Calculated properties

Q: What does r2SCAN+rVV10 give for CaSn2Se4 [Cmcm]?
A: The Re εr at 633 nm wavelength is 11 and the absorptive part ε2 of the complex permittivity for 633 nm light is 4.7.

Task: estimate the r2SCAN meta-GGA result for Mg₂Sb [I4/mmm].
Answer: Re εr at 633 nm wavelength 4.4 and absorptive part ε2 of the complex permittivity for 633 nm light 23

Q: What does r2SCAN meta-GGA give for Pd2ZnIn [Fm-3m]?
A: The Re εr at 633 nm wavelength is -7.9 and the absorptive part ε2 of the complex permittivity for 633 nm light is 3.2.

Task: estimate the r2SCAN meta-GGA result for Ba₃In₉Bi₂ [Immm].
Answer: Re εr at 633 nm wavelength -5.5 and absorptive part ε2 of the complex permittivity for 633 nm light 22